DFT results

compound & symmetry & system & functional & remark & result \\
\hline
Ga$_{2}$O$_{3}$ in the amorphous phase & - & O atom (bonded to 4 Ga; 2.34 Å from the defect) at an O vacancy (charge 0; the missing O was bonded to 3 Ga; nearest metals Ga at 1.3 Å, Ga at 1.7 Å, Ga at 2.4 Å, Ga at 3.3 Å and Ga at 3.7 Å) & LAK on r2SCAN geometries & such values missed their lab check; a learned potential made the glass & oxygen-17 quadrupolar coupling C_Q -1.88 MHz \\
amorphous In-Ga oxide (In:Ga = 3:1) & - & metal atom (of those within 4 Å) whose 1s level changes most at interstitial H (charge +1) & HSE06 on r2SCAN geometries & such values missed their lab check, which had only other elements; a learned potential made the glass; some sites include a lasting rearrangement of the glass & site-averaged magnitude of C_Q for ¹¹⁵In (12 sites with In in that position) 183 MHz; minimum magnitude of the ¹¹⁵In quadrupolar coupling constant C_Q over 12 In sites 60 MHz; highest absolute value of C_Q(¹¹⁵In) across 12 sites occupied by indium 348 MHz; 1σ variation over 12 In sites in the unsigned ¹¹⁵In NMR quadrupolar coupling C_Q 83 MHz; ¹¹⁵In NMR quadrupolar coupling magnitude abs(C_Q), averaged over the 4 sites with 5 In–O bonds each 115 MHz; ¹¹⁵In NMR quadrupolar coupling magnitude abs(C_Q), averaged over the 7 sites with 6 In–O bonds each 232 MHz \\
the reaction Ni(CH3N(CH3)CH2C(CH3)O)(dmap)* → Ni(dmap)* + CH3N(CH3)CH2C(CH3)O* on Si-terminated NiSi2(111) & - & dmap: 1-dimethylamino-2-propoxide & harmonic transition-state theory on r2SCAN+rVV10//rev-vdW-DF2 & the same calculation in rev-vdW-DF2 missed its lab check on barriers & log10(k$_{1}$/s⁻¹), forward step, T = 200 °C 8.2; log10(k$_{1}$/s⁻¹), forward step, T = 300 °C 9.0; log10(k$_{1}$/s⁻¹), forward step, T = 400 °C 9.6; common logarithm of the rate constant of the back reaction in s⁻¹ per site, at 300 °C and unit coverages -2.1 \\
the gas-phase reaction InMe2(CF3) → InMe2 + CF3 & - & - & a collision-limit estimate on r2SCAN-D4//PBE0-D3(BJ) & not checked against measurements & common logarithm of an upper bound on the high-pressure-limit rate constant in s⁻¹ at 200 °C -9.2; common logarithm of an upper bound on the high-pressure-limit rate constant in s⁻¹ at 300 °C -4.5; common logarithm of an upper bound on the high-pressure-limit rate constant in s⁻¹ at 400 °C -1.1 \\
gas-phase dissociative ionization e⁻ + GaH2(NMe2) → GaH2 + NMe2⁺ + 2 e⁻ & - & - & B2GP-PLYP-D3(BJ)//ωB97X-D3(BJ) & not checked against measurements; a ground state's spin is unsure; the ion is taken intact, though it has a lower isomer & minimum energy thermochemically required for the reaction at 0 K 12.33 eV \\
TiF$_{2}$(a) → TiF(a) + F(a) on Ti$_{5}$Si$_{3}$(0001)-Si/Ti & - & - & optB88-vdW//rev-vdW-DF2 & the same calculation in rev-vdW-DF2 missed its lab check; the program warned about an electronic state; its magnetic state may differ from rev-vdW-DF2's & forward barrier E$_{a}$,fwd, referenced to the adsorbed reactant 0.70 eV \\
ZnInGaO$_{4}$ & R3m & Ce$_{\mathrm{Zn}}$ & DD-RSH-CAM & - & shortest Ce–O separation, defect charge +2 2.08 Å; displacement of Ce from the lattice site in charge state +2 0.05 Å; shortest Ce–O separation, defect charge +1 2.20 Å; displacement of Ce from the lattice site in charge state +1 0.08 Å \\
O$_{2}$ as a molecular interstitial in an amorphous oxide with cation composition Ga:Zn = 2:1 & - & charge 0, as a triplet O2 molecule, with O bonded to Zn at 2.44 Å, and O bonded to no metal & DFT (r2SCAN) & a learned potential made the glass & oxygen–oxygen bond length 1.210 Å; wavenumber of the highest harmonic normal mode of the defect in a frozen host 1552 cm-1; mean atoms-in-molecules (AIM) charge of that oxygen -0.05 e \\
MoH$_{2}$F$_{2}$⁺ (rearranged) + F + 2e⁻ channel in the electron ionization of gas-phase MoH$_{2}$F$_{3}$ & - & - & B2GP-PLYP-D3(BJ)//ωB97X-D3(BJ) & not checked against measurements & minimum energy thermochemically required for the reaction at 0 K 13.26 eV \\
H-covered Si(111) with one adatom bound to each topmost Si & - & etch step (*Si)GeH3 + HF(g) + H2O(g) → *SiH + GeH3F(g) + H2O(g) (HF breaking the last Ge-Si back bond, with H2O as the proton's relay), 1.15 nm² slab model & r2SCAN+rVV10 & the saddle covers only part of the step & Ge-F distance at the transition state (a bond that the reaction forms) 1.90 Å; O-H distance at the transition state (a bond that the reaction forms) 1.10 Å; Si-H distance at the transition state (a bond that the reaction forms) 3.57 Å; scissile F–H bond length in the transition structure 1.27 Å; scissile O–H bond length in the transition structure 0.99 Å; scissile Ge–Si bond length in the transition structure 2.99 Å \\
otherwise H-covered Ge(110) & - & reaction BH3(g) → BH2* + H* (dissociative adsorption) at two bonded surface atoms (bare Ge and bare Ge), 1.36 nm² cell & HSE06-D3(BJ)//r2SCAN+rVV10 with a CCSD(T) cluster correction & r2SCAN+rVV10 missed its lab check on barriers & ΔE‡ (from the start of the path) 0.19 eV; apparent activation energy (TS relative to the separated reactants) -0.69 eV; reverse activation energy 0.70 eV \\
pristine β-Si$_{3}$N$_{4}$(0001) & - & surface Si atom (bonded to 3 N, and to Br of the adsorbate; 0.2 Å below the adsorbate-free surface's top heavy atom) beside reacted HBr (split into Br (on Si) and H (on N)), coverage 0.67 × 10¹⁴ cm⁻² & PBEsol ΔSCF on r2SCAN+rVV10 geometries & its lab check passed, but had no case like this; the surface is metastable, as it has a lower form; other products may be lower & Si 2p3/2 core-electron binding energy (CEBE) from the adsorbate-free substrate's vacuum level on a scale anchored to one measured line 107.48 eV; ΔE$_{B}$(Si 2p3/2) relative to the substrate line 0.75 eV \\